| compound | space group | theory | result |
|---|---|---|---|
| InSb2Te | P4/mmm | r2SCAN+rVV10 | interband ε_2 at 3 eV 9.2; interband ε_2 at 5 eV 3.6 |
| intermetallic PdCuZn | I4mm | r2SCAN meta-GGA | interband ε_2 at 0.5 eV 71; interband ε_2 at 0.75 eV 38; interband ε_2 at 1 eV 21; interband ε_2 at 1.25 eV 14; interband ε_2 at 1.5 eV 11; interband ε_2 at 2 eV 10 |
| intermetallic PrPdIn | P-62m | r2SCAN meta-GGA | interband ε_2 at 0.5 eV 50; interband ε_2 at 0.75 eV 33; interband ε_2 at 1 eV 28; interband ε_2 at 1.25 eV 25; interband ε_2 at 1.5 eV 18; interband ε_2 at 2 eV 18 |
| titanium vanadium boride TiVB4 | P6/mmm | r2SCAN meta-GGA | interband ε_2 at 3 eV 14; interband ε_2 at 5 eV 8.6 |